With GGA-PBEsol, we obtain for selenium-site bismuth (Bi_Se) (next to 1 Sn and 2 Ta) in a sheet of TaSnSSe3 (with 16.7% bismuth) (remark: doubtful) a vacuum work function of 4.97 eV.
With r²SCAN, we obtain for the (010) surface of NiGeP3 (Cc) (21.1 Å film) a vacuum work function of 4.57 eV.
Calculations on the (101) surface of SrCo2N2 (I4/mcm) (12.1 Å film) with r2SCAN+rVV10 yield a vacuum work function of 3.71 eV.
Calculations on a (010) film of TaRu (about 10 Å thick) with optB86b-vdW+SOC yield a vacuum work function of 4.40 eV.
With BEEF-vdW, we obtain for the (10-10) surface of CaAgBi (P63mc) (12.5 Å film) a vacuum work function of 4.24 eV.
Calculations on BaPt4B4(001) surface (I4/m) (slab thickness = 5.3 Å) with r²SCAN yield a vacuum work function of 4.09 eV.
Calculations on LaSb2(100) surface (P4/nmm) (slab thickness = 4.5 Å) with DFT-LDA (remark: doubtful) yield a vacuum work function of 3.96 eV.
Calculations on Cu3Al5(100) surface (C2/m) (slab thickness = 13.9 Å) with AM05 yield a vacuum work function of 4.25 eV.